V4MnIr5 (P4/mmm) by DFT-r2SCAN -> unscreened plasma frequency 4.70 eV, Fermi velocity v_F (rms) 3.97 ×10⁵ m/s, λ × ρ_0 9.53 ×10⁻¹⁶ Ω m², lowest plasma frequency ω_p 3.82 eV, largest principal value of ω_p 5.09 eV, figure of merit ρλ along the optimal transport axis 8.16 ×10⁻¹⁶ Ω m²
CaNi2(O2)(PO4)2 (Fddd) by r²SCAN+U -> unscreened plasma frequency 1.14 eV, Fermi velocity v_F (rms) 1.47 ×10⁵ m/s, λ × ρ_0 58.3 ×10⁻¹⁶ Ω m², lowest plasma frequency ω_p 1.12 eV, largest principal value of ω_p 1.16 eV, figure of merit ρλ along the optimal transport axis 53.3 ×10⁻¹⁶ Ω m²
BaLa5 (P4/mmm) by DFT-r2SCAN -> unscreened plasma frequency 2.28 eV, Fermi velocity v_F (rms) 3.07 ×10⁵ m/s, λ × ρ_0 30.9 ×10⁻¹⁶ Ω m², lowest plasma frequency ω_p 0.98 eV, largest principal value of ω_p 2.70 eV, figure of merit ρλ along the optimal transport axis 22.4 ×10⁻¹⁶ Ω m²
BaCa2Ag2 (I4/mmm) by DFT-r2SCAN -> unscreened plasma frequency 2.91 eV, Fermi velocity v_F (rms) 4.74 ×10⁵ m/s, λ × ρ_0 29.0 ×10⁻¹⁶ Ω m², lowest plasma frequency ω_p 2.16 eV, largest principal value of ω_p 3.22 eV, figure of merit ρλ along the optimal transport axis 23.8 ×10⁻¹⁶ Ω m²
SrLaGa (Cmcm) by DFT-r2SCAN -> unscreened plasma frequency 1.39 eV, Fermi velocity v_F (rms) 2.19 ×10⁵ m/s, λ × ρ_0 62.1 ×10⁻¹⁶ Ω m², lowest plasma frequency ω_p 1.31 eV, largest principal value of ω_p 1.52 eV, figure of merit ρλ along the optimal transport axis 52.2 ×10⁻¹⁶ Ω m²
Ba2As (Cmce) by r²SCAN+rVV10 -> unscreened plasma frequency 0.79 eV, Fermi velocity v_F (rms) 2.54 ×10⁵ m/s, λ × ρ_0 228 ×10⁻¹⁶ Ω m², lowest plasma frequency ω_p 0.24 eV, largest principal value of ω_p 1.29 eV, figure of merit ρλ along the optimal transport axis 94.7 ×10⁻¹⁶ Ω m²
La3PdGe3 (Imm2) by DFT-r2SCAN -> unscreened plasma frequency 1.84 eV, Fermi velocity v_F (rms) 2.86 ×10⁵ m/s, λ × ρ_0 43.3 ×10⁻¹⁶ Ω m², lowest plasma frequency ω_p 0.59 eV, largest principal value of ω_p 2.67 eV, figure of merit ρλ along the optimal transport axis 21.3 ×10⁻¹⁶ Ω m²